Calculated properties

clean Cu(111) surface, reaction Ru(acac)2(CO)2 → Ru(acac)(CO)2* + acac* (Ru(acac)2(CO)2 = bis(acetylacetonato)dicarbonylruthenium) at a full inhibitor layer of aniline (bound by aniline → C6H6N* + ½ H2; 5.4 per nm²), less one molecule per cell,, 1.48 nm² cell by r2SCAN+rVV10 (remark: a surface atom is drawn up, over an unknown barrier; an unconfirmed saddle; the inhibitors move aside, over an unknown barrier) -> partial charge of the reacting Cu atom at the transition state from Bader analysis 0.69 e, partial charge of the reacting Ru atom at the transition state from Bader analysis 1.16 e